{"formula": "ordered In0.5Al0.5Te", "sg": "I4/mcm", "xc": "r²SCAN + spin-orbit coupling", "remark": "The undoped crystal's own electrons and holes change the coefficient by 10 μV/K or more up to 10¹⁹ per cm³ at 300 K, up to 10¹⁹ at 600 K and up to 10²⁰ at 900 K, and the second set's often at heavier doping and lower temperature too. Those values hang on the gap, and on giving electrons and holes the same relaxation time. r2SCAN usually makes a gap too narrow. HSE06 gives these bands a gap of 0.18 eV", "carrier concentration n = p in the undoped material at 300 K [cm⁻³]": 3e+18, "carrier concentration n = p in the undoped material at 600 K [cm⁻³]": 1.5e+19, "carrier concentration n = p in the undoped material at 900 K [cm⁻³]": 3.3e+19}
{"formula": "VCu2AgSe4", "sg": "P-42m", "xc": "HSE06 + spin-orbit coupling", "carrier concentration n = p in the undoped material at 900 K [cm⁻³]": 2e+16}
{"formula": "Ta2SrN4", "sg": "Cmcm", "xc": "r²SCAN + spin-orbit coupling", "remark": "The undoped crystal's own electrons and holes change the coefficient by 10 μV/K or more up to 10¹⁸ per cm³ at 600 K and up to 10¹⁹ at 900 K, and the second set's often at heavier doping and lower temperature too. Those values, of which some even have their sign reversed, hang on the gap, and on giving electrons and holes the same relaxation time. r2SCAN usually makes a gap too narrow. HSE06 gives these bands a gap of 1.15 eV", "carrier concentration n = p in the undoped material at 300 K [cm⁻³]": 1.4e+14, "carrier concentration n = p in the undoped material at 600 K [cm⁻³]": 2.4e+17, "carrier concentration n = p in the undoped material at 900 K [cm⁻³]": 3.7e+18}
{"formula": "Sr4ZrN4", "sg": "P-1", "xc": "r²SCAN + spin-orbit coupling", "remark": "The undoped crystal's own electrons and holes change the coefficient by 10 μV/K or more up to 10¹⁸ per cm³ at 900 K, and the second set's often at heavier doping and lower temperature too. Those values hang on the gap, and on giving electrons and holes the same relaxation time. r2SCAN usually makes a gap too narrow. HSE06 gives these bands a gap of 1.76 eV", "carrier concentration n = p in the undoped material at 900 K [cm⁻³]": 5.6e+16}